Calculated properties

- MnCu₅ (001) (#10), 6.3-Å-thick slab: LDA (VWN) (remark: doubtful: it includes the strain energy of another functional's geometry) surface energy γ 1.75 J/m²
- GeSc2Te4 (I-4m2), (100) surface, 5.9 Å film: DFT (PBE) surface energy γ 0.15 J/m²
- chalcopyrite ZnSnSb₂ (110), 8.9-Å-thick slab: PET-OMat-S (machine-learned potential) surface energy γ 0.43 J/m²
- delafossite CuInO2 (R-3m), (11-20) surface, 5.0 Å film: DFT (PBEsol) surface energy γ 1.01 J/m²
- hexagonal NbSi₂ (0001), 11.0-Å-thick slab: vdW-DF-C09 (remark: doubtful: it includes the strain energy of another functional's geometry) surface energy γ 2.75 J/m²
- ordered Ta₀.₂₅Nb₀.₇₅ (110) (#225), 6.9-Å-thick slab: MACE-MPA-0 (machine-learned potential) surface energy γ 2.07 J/m²
- Sr₂MgWO₆ (100) (#87), 5.6-Å-thick slab: DFT (r2SCAN) surface energy γ 1.26 J/m²
- FeNiAs₄ (112̄0) (#166), 6.1-Å-thick slab: RPBE (remark: doubtful: it includes the strain energy of another functional's geometry) surface energy γ 0.33 J/m²
- Zr (111) (#225), 7.7-Å-thick slab: DFT (r2SCAN) surface energy γ 1.65 J/m²; vs experimental value: Zr (α (hcp), P63/mmc): mean surface energy 1.9 J/m²
- GaAl₂P₂As (010) (#44), 3.9-Å-thick slab: DFT (PBEsol) surface energy γ 0.73 J/m²
- ZrGeSi (010) (#43), 4.6-Å-thick slab: DFT (PBEsol) (remark: doubtful: it includes the strain energy of another functional's geometry) surface energy γ 1.67 J/m²
- Nb (Im-3m), (110) surface, 4.7 Å film: MACE-MPA-0 (machine-learned potential) surface energy γ 2.01 J/m²; vs experimental value: Nb (Im-3m): mean surface energy 2.1 J/m² (high temperature, printed temperature unit doubtful)
- Ti2NbCN2 (Imm2), (010) surface, 6.4 Å film: DFT (PBEsol) surface energy γ 1.61 J/m²
- NbMoN₂ (112̄0) (#194), 7.3-Å-thick slab: MACE-MPA-0 (machine-learned potential) surface energy γ 2.03 J/m²
- B2 RuAl (110), 17.0-Å-thick slab: DFT (PBE) surface energy γ 2.27 J/m²
- W₆C₅ (110) (#12), 8.7-Å-thick slab: DFT-LDA (remark: doubtful: it includes the strain energy of another functional's geometry) surface energy γ 2.59 J/m²